Simulation summary

rhombohedral Sr3Au2 (R-3), V(Sr) migration, path: the easiest that leads in all three directions by r²SCAN on a learned potential's paths -> energy barrier for 3D migration 1.09 eV
TiRu7O16 (Immm), O migration by the vacancy mechanism, path: the easiest that leads in all three directions by r²SCAN on a learned potential's paths -> energy barrier for 3D migration 1.83 eV
V3AsN (Cmcm), N migration by the vacancy mechanism, path: the easiest that leads in all three directions by r²SCAN on a learned potential's paths -> energy barrier for 3D migration 4.99 eV
Sr2GeO4 (P21/c), Sr migration by the vacancy mechanism, charge: 2, path: the easiest that leads in all three directions by r²SCAN on a learned potential's paths -> energy barrier for 3D migration 1.80 eV
monoclinic LaV3O9 (P2_1/m), diffusion of interstitial La, ion charge: 3, path: the easiest that leads in all three directions by r²SCAN on a learned potential's paths -> energy barrier for 3D migration 2.47 eV
cubic Mg3Al2 (P4_132), diffusion of interstitial Mg, path: the easiest that leads in all three directions by r²SCAN on a learned potential's paths -> energy barrier for 3D migration 0.08 eV
orthorhombic SrCu2O3 (Cmmm), V(Sr) migration, ion charge: 2, path: the easiest that leads in all three directions by r²SCAN on a learned potential's paths -> energy barrier for 3D migration 3.75 eV
hexagonal SmMgIn (P-62m), diffusion of interstitial In, path: the easiest that leads in all three directions by r²SCAN on a learned potential's paths -> energy barrier for 3D migration 1.15 eV